When dissolved Pt in cubic AuAl2 [Fm-3m] (rich limits from the elemental reference phases or the onset of spontaneous vacancy formation, neglecting secondary compound phases) is calculated with PBEsol on r2SCAN geometries (remark: the same calculation in r2SCAN missed its lab check; this route is in doubt), the equilibrium activation energy Q for diffusion via Al vacancies in the Au-rich limit, measured from its lowest-energy site is 3.24 eV and the activation energy for Al-vacancy-mediated diffusion at equilibrium under Al-rich conditions, referenced to the most stable site is 5.96 eV.

When dissolved Fe in cubic RhAl [Pm-3m] (rich limits from the elemental reference phases or the onset of spontaneous vacancy formation, neglecting secondary compound phases) is calculated with PBEsol on r2SCAN geometries (remark: the same calculation in r2SCAN missed its lab check), the equilibrium activation energy Q for diffusion via Al vacancies in the Rh-rich limit, measured from its lowest-energy site is 2.75 eV and the activation energy for Al-vacancy-mediated diffusion at equilibrium under Al-rich conditions, referenced to the most stable site is 7.20 eV.

When dissolved Y in cubic Al3Sc [Pm-3m] (rich limits from the elemental reference phases or the onset of spontaneous vacancy formation, neglecting secondary compound phases) is calculated with r²SCAN (remark: this method missed its lab check; this route is in doubt), the activation energy for Al-vacancy-mediated diffusion at equilibrium under Al-rich conditions, referenced to the most stable site is 6.04 eV and the equilibrium activation energy Q for diffusion via Al vacancies in the Sc-rich limit, measured from its lowest-energy site is 2.76 eV.